titanium monoarsenide in No. 194, +2% biaxial strain in the (0001) plane by r²SCAN -> D(E) averaged from about 0.2 eV below to about 0.2 eV above EF 0.504 states/eV per atom, strain-induced change in total energy 8.132 meV per atom, average in-plane stress (tensile positive) 3.777 GPa
WMoN2 in No. 187, +2% biaxial strain in the (0001) plane by GGA-PBE -> D(E) averaged from about 0.2 eV below to about 0.2 eV above EF 0.569 states/eV per atom, Fermi velocity averaged over the Fermi surface 5.887 10⁵ m/s, strain-induced change in total energy 15.40 meV per atom, average in-plane stress (tensile positive) 11.85 GPa
t-hafnium dioxide, -3% biaxial strain in the (001) plane by MACE-MPA-0 (machine-learned potential) -> strain-induced change in total energy 38.78 meV per atom, average in-plane stress (tensile positive) -19.23 GPa
SnPtSe4 in No. 10, +0.5% biaxial strain in the (100) plane by rev-vdW-DF2 -> D(E) averaged from about 0.2 eV below to about 0.2 eV above EF 0.103 states/eV per atom, strain-induced change in total energy 0.431 meV per atom, average in-plane stress (tensile positive) 0.577 GPa
Ca4Cl5F3 in P-43m by GGA-PBEsol -> atomic volume 21 Å3/atom
AgCuAu in I4mm by PET-OMAD-S (machine-learned potential) -> heat of formation 0.0 eV/atom
In2Ga2PSbAs2 in C2 by GGA-PBEsol -> atomic volume 26 Å3/atom
beta-magnesium diphosphate in No. 12 by PBE0@PBE -> theoretical E_gap 8.3 eV
NbWIr6 in No. 187, +2% uniaxial strain along [0001], other dimensions held by GGA-PBEsol -> D(E) averaged from about 0.2 eV below to about 0.2 eV above EF 0.473 states/eV per atom, strain-induced change in total energy 11.89 meV per atom, uniaxial stress (tension positive) 13.32 GPa
Fe5ZnO8 in No. 216, +1% uniaxial strain along [111] by MACE-MPA-0 (machine-learned potential) (remark: not the ground state) -> atomic volume 12 Å3/atom
LuScO3 in I4/mcm by MACE-MPA-0 (machine-learned potential) -> atomic volume 12 Å3/atom
W2TeO9 in P4/mmm, +1% biaxial strain in the (001) plane by GGA-PBEsol -> D(E) averaged from about 0.4 eV below to about 0.4 eV above EF 0.235 states/eV per atom, strain-induced change in total energy 4.830 meV per atom, average in-plane stress (tensile positive) 5.734 GPa